DFT results

r2SCAN+rVV10 run on antiperovskite Y3SnC (110) surface finished: surface energy per unit area = 1.49 J m-2
r2SCAN+rVV10 run on KBeAs [P4/nmm], (001) surface finished: surface energy per unit area = 0.17 J m-2
r²SCAN run on CaHfZrPd2 [I4mm], (001) surface finished: surface energy per unit area = 0.92 J m-2
r2SCAN+rVV10 run on KCaI3 (001) surface [Cmcm, #63] finished: surface energy per unit area = 0.27 J m-2
PBE run on PtHg4 (110) surface [Im-3m, #229] finished: surface energy per unit area = 0.46 J m-2
PBE run on Cs4LiSiO4 [I-4], (310) surface (remark: perhaps lowered by a distortion) finished: surface energy per unit area = 0.04 J m-2
r2SCAN+rVV10 run on Cs2S (331) surface [Fm-3m, #225] finished: surface energy per unit area = 0.26 J m-2
r2SCAN+rVV10 run on Nb4Hg2C3 (0001) surface [P-3m1, #164] finished: surface energy per unit area = 0.83 J m-2
r²SCAN run on Hf2Ir [I4/mcm], (211) surface finished: surface energy per unit area = 2.07 J m-2
r²SCAN run on KAu3Sn3 (101) surface [Pmmn, #59] finished: surface energy per unit area = 0.49 J m-2
PBE run on CsCaNi4As4 (001) surface [P4/mmm, #123], different surface termination, without spin polarization finished: surface energy per unit area = 0.42 J m-2
PBE run on antiperovskite Ca3SnO (110) surface [Pm-3m, #221] finished: surface energy per unit area = 0.84 J m-2